[r2SCAN] Sc4Sb2AsTe (space group P2/m, #10), substitutional Ti on the Sc site (next to 2 As, 3 Sb and 1 Te), 1 in 16: cell parameter a = 7.069 Å, cell length b = 4.065 Å, cell parameter along the c axis = 7.074 Å, ⟨d⟩ from the doped site to its 6 NNs = 2.852 Å, per-atom volume change ΔV/V0 = -0.643 %
[HSE06] Al5As2Sb3 (space group R3m, #160), (11-20)-oriented surface, 6.3 Å film: electron affinity = 4.80 eV
[rMS-RPBEl] KLi2LuSb2 (space group P-3m1, #164), substitutional Mg on the Li site, 1 in 18 (remark: doubtful: it includes the strain energy of another functional's geometry): substitution energy E_sub = 1.07 eV
[SevenNet-0 (machine-learned potential)] CoNi4Al3 (space group Cmmm, #65): compression modulus = 164 GPa
[PBEsol] MgHf2Rh4Zn (space group R-3m, #166), neutral vacant Rh site (next to 4 Hf, 1 Mg and 3 Zn), 32-atom cell: electronic density of states near the Fermi level (within about 0.4 eV) = 0.369 states/eV per atom
[LDA] Ti2WMoC4 (space group R3m): calculated band-gap energy = 0.00 eV
[PBEsol] Li4SeO5 (space group C2/c, #15), (0 0 1)-oriented surface, 3.9 Å film: calculated direct gap Eg,dir = 2.895 eV
[HSE06] Cu2GeS3 (space group Imm2, #44), substitutional Si on the Cu site, 1 in 10: electronic density of states near the Fermi level (within about 0.4 eV) = 0.098 states/eV per atom